1. MgMnIn4S8 (space group R3m), Cl substituting for S (next to 3 In and 1 Mg), 1 in 16: r2SCAN+rVV10 (remark: not the ground state; doubtful: it includes the strain energy of another functional's geometry) energy of substitution 0.18 eV
2. strontium nitride (SrN) (space group C2/m, #12), oxygen atom occupying a nitrogen lattice site (O_{N}) (6-fold site), substitution level 1/16: HSE (remark: doubtful: it includes the strain energy of another functional's geometry) energy of substitution -4.54 eV
3. calcium hafnium oxide (Ca2HfO4) (space group Pbam, #55), zirconium atom occupying a hafnium lattice site (Zr_{Hf}), substitution level 1/4: PET-OMat-S (machine-learned potential) energy of substitution 0.38 eV
4. Zr5GeSb3 (space group P63/mcm, #193), aluminum atom occupying a germanium lattice site (Al_{Ge}), substitution level 1/4: r²SCAN energy of substitution 0.69 eV
5. In-Sn-Bi compound In2SnBi2 (space group C2/m, #12), magnesium atom occupying an indium lattice site (Mg_{In}) (2-fold site), substitution level 1/12: MACE-MPA-0 (machine-learned potential) (remark: doubtful) energy of substitution -0.15 eV
6. Pt-In compound Pt7In (space group Fm-3m, #225), germanium atom occupying an indium lattice site (Ge_{In}), substitution level 1/4: GGA-PBEsol energy of substitution 0.23 eV
7. IrSn (space group P-3m1), Co substituting for Ir, 1 in 18: HSE (remark: doubtful: it includes the strain energy of another functional's geometry) energy of substitution 1.34 eV
8. In4NPAs2 (space group Pm), Zn substituting for In (site 1 of 4), 1 in 16: r²SCAN energy of substitution 0.47 eV